First-principles data

| crystal | case | method | remark | result |
|---|---|---|---|---|
| aqueous cleavage of the Sc-N bond of ScCl2(H2O)-NHSc(OH)2(H2O) (a cluster model of ScN) by H2O2 (keeping its O-O bond) | microsolvated by 3 extra waters, 1 mol/L etchant, metal binds the entering ligand first | ωB97M-V/C-PCM//B3LYP-D4 | this method missed its lab check; no saddle was found, so a constrained structure stands in for it; includes the metal's uptake of water; the metal may hold too few waters; forms with a further bridge, which can be much lower, were left out | free energy at 25 °C of the third activated complex (cleavage of the Sc-N bond) with the separated reactants taken as zero -78.4 kJ/mol |
| amorphous SiO2 terminated with 2.1 OSiMe3 and 2.1 OH per nm² | C atom (in C3H6O; bonded to 3 H and C; one of 2 alike) of reacted acetone (turned into C4H9O (with CH3 from the slab, on Si)), adsorption density 0.69 nm⁻² | r2SCAN ΔSCF on r2SCAN+rVV10 geometries | not checked against measurements; one small patch, and a learned potential made the glass; the surface is metastable, as it has a lower form; other products may be lower | ΔBE(C 1s) relative to the C bonded to 3 H and C in gaseous (CH3)2CO -1.71 eV; initial-state part of the C 1s shift (relative to C bonded to 3 H and C in gaseous acetone) -0.68 eV; final-state (screening) part of the C 1s shift (relative to C bonded to 3 H and C in gaseous acetone) -1.03 eV |
| CH2CCHCHCHCHCC* on Al/Cu-terminated θ-CuAl2(101) | - | rev-vdW-DF2 | this method missed its lab check | formation energy w.r.t. CH4(g) + H2(g) 10.44 eV |
| aniline adsorbed on bare Ni(100) | coverage 1.04 per nm², intact | r2SCAN+rVV10 | - | shortest bond from adsorbate C to surface Ni 1.97 Å; shortest bond from adsorbate N to surface Ni 2.03 Å; largest C-C bond length change, adsorbed minus free molecule 0.062 Å; largest change in carbon-nitrogen bond length on adsorption 0.051 Å |
| MFM capacitor at 0 V (ferroelectric: Pca21 Hf0.5Zr0.5O2 (001), both electrodes: Si-terminated CoSi2 (001)) | 8 cation planes thick, ordered alloy, fluorite-type CoSi2 strained to fit the film, abrupt single-domain model, polarization counted from cubic fluorite, with 1/2 O added and 1/2 H added for each outermost cation at its top interface, polarized away from the top interface | LDA on r2SCAN+rVV10 geometries | not checked against measurements; the electrode is strained by up to 5.1%; an electrode reconstructed | out-of-plane electric field in the film (negative when opposite to the polarization) -3.9 MV/cm |
| bixbyite In2O3 | O-Ga pair (O_i–Ga_In), lowest formation energy configuration for each q | DFT-r2SCAN | the supercell may bias an open shell's anisotropy; not checked against measurements | minimum dE_f/dε over defect orientations for biaxial tensile strain in the (001) plane, q = +1, E_F at the VBM -31 meV/%; biaxial strain coefficient of the defect formation energy ((001) plane, tensile positive), highest value over all orientations, charge state +1, Fermi energy at the valence-band edge 26 meV/%; dE_f/dε for uniaxial stress ∥ [110] (ε > 0 in tension, q = +1, E_F = E_VBM, min. over orientations) -57 meV/%; max. dE_f/dε over orientations (uniaxial stress ∥ [110], tensile ε > 0, q = +1, E_F = E_VBM) 36 meV/% |
| amorphous ZrO2 on amorphous SiO2 | O atom (bonded to 3 Zr at 1.97 to 2.60 Å; 1.5 Å from the defect's centre; 2.1 Å into the amorphous ZrO2 from the interface) at an O vacancy (charge 0; 2.8 Å into the amorphous ZrO2 from the interface) in a stack | PBEsol ΔSCF on HSE06 geometries | atoms' shifts narrowly missed their lab check; one small model of the interface; includes a wider rearrangement of the stack; atoms move off their sites | oxygen 1s binding energy minus its average over the interior of the amorphous ZrO2 lacking the defect -0.39 eV; O 1s ΔBE (initial-state part, ref. mean BE inside a-ZrO2 without the defect) -0.32 eV; O 1s binding energy shift arising from final-state effects, relative to the average line inside the amorphous ZrO2 in the absence of the defect -0.07 eV |
| clean β-Ga2O3(010) slab | Cl atom (bonded to Hf, and to 2 Ga of the surface) of intact adsorbed HfCl4, adsorption density 0.73 nm⁻² | r2SCAN+rVV10 | the surface is metastable, as it has a lower form; at best metastable, as a reacted form is lower; a bond of the surface opens | d(Cl–Hf) 2.64 Å; shortest adsorbate–surface Cl–Ga distance 2.42 Å; longest adsorbate–surface Cl–Ga bond 2.51 Å; z coordinate relative to the highest non-hydrogen atom of the slab without adsorbate 1.5 Å |
| acetylacetone (enol) adsorbed on bare rutile GeO2(110) | coverage 0.93 per nm², intact | r2SCAN+rVV10 | at best metastable, as a reacted form is lower in r2SCAN+rVV10 | shortest bond from adsorbate O to surface Ge 2.00 Å; largest change in carbon-oxygen bond length on adsorption 0.038 Å; largest change in oxygen-hydrogen bond length on adsorption -0.037 Å; largest C-C bond length change, adsorbed minus free molecule -0.021 Å |
| GaN | Sn-Fe pair (Sn_Ga–Fe_Ga), charge 0, spin 2, about Cs symmetry, nucleus: Ga with 4 N at 1.90 to 1.97 Å, 3.2 Å from the atom with the most spin, mean of 2 alike | DFT-HSE06 | the isotropic part lacks core polarization | ⁶⁹Ga principal hyperfine coupling constant (smallest in magnitude) 5.24 MHz; intermediate-magnitude principal value of the ⁶⁹Ga hyperfine tensor 6.02 MHz; largest-magnitude principal value of the ⁶⁹Ga hyperfine tensor 7.31 MHz |
| amorphous HfO2 with 6.7 OH groups/nm² | Zr atom (in Cl3Zr; bonded to 3 Cl, and to 2 O of the surface) of the adsorbed product of the step O-H* + ZrCl4 → O-ZrCl3* + HCl, adsorption density 0.84 nm⁻² | r2SCAN+rVV10 | one small patch, and a learned potential made the glass; the product may have lower forms | minimum bond distance r_min(Zr–Cl) 2.37 Å; longest Zr–Cl bond length 2.50 Å; shortest adsorbate–surface Zr–O distance 1.86 Å; longest adsorbate–surface Zr–O bond 2.16 Å; z coordinate relative to the highest non-hydrogen atom of the slab without adsorbate 0.4 Å |
| protonolysis reaction Ta(NH2)Cl4(g) + NH3(g) → Ta(NH2)2Cl3(g) + HCl(g) | - | ωB97M-V//ωB97X-D3(BJ) | this method missed its lab check on activation energies | Δ‡H at 298 K (singlet PES, referenced to separated reactants) 41.1 kJ/mol |
| the reaction Ru(CO)2* → Ru(CO)* + CO* on Al/Ru-terminated RuAl(110) | - | r2SCAN+rVV10//rev-vdW-DF2 | the same calculation in rev-vdW-DF2 missed its lab check; the slab's lower magnetic state isn't used; the top lies below the separated reactants or products | transition-state energy relative to the adsorbed reactant 0.41 eV |
| indium zinc oxide (amorphous, 5 In per 1 Zn) | O atom (bonded to 4 In; 3.38 Å from the defect) (the lower in coupling of 2 such) at interstitial H (charge +1; as a hydroxyl; nearest metals Zn at 2.4 Å, In at 2.6 Å, In at 2.7 Å, In at 3.0 Å and In at 3.1 Å) | DFT-r2SCAN | such values missed their lab check; a learned potential made the glass | ¹⁷O quadrupole coupling C_Q (eQV_zz/h) -2.55 MHz; quadrupolar asymmetry 0.21 |
| near-surface diffusion of atomic F into the Ir(111) slab | the most weakly bound atom of an adsorbed layer of 5.2 F atoms/nm² (3 per cell), with the others left on the surface, from its most stable site on the surface to that 2.15 to 4.3 Å deep | rev-vdW-DF2 + harmonic transition-state theory | not checked against measurements; metastable, as a structure with another adatom moved lies lower; rough, as the saddle is mainly a motion of other atoms; the saddle leads to a state with a displaced host atom; the saddle leads to a state with another adatom moved | log10 k (k in s⁻¹) at 200 °C -57.5; log10 k (k in s⁻¹) at 300 °C -45.3; log10 k (k in s⁻¹) at 400 °C -36.7 |
| bare Mo(110) surface | surface Mo atom (bonded to 10 Mo, and to Cl of the adsorbate; level with the adsorbate-free surface's top heavy atom; one of 3 alike) beside reacted SiH3Cl (split into SiH2 (on Mo), H (on Mo) and Cl (on Mo)), adsorption density 0.89 nm⁻² | PBEsol ΔSCF on r2SCAN+rVV10 geometries | its lab check passed, but had no case like this; other products may be lower | Mo 3d5/2 core-level binding energy relative to E_F (calibrated against one experimental peak) 227.72 eV; ΔE_B(Mo 3d5/2) relative to the substrate line -0.18 eV |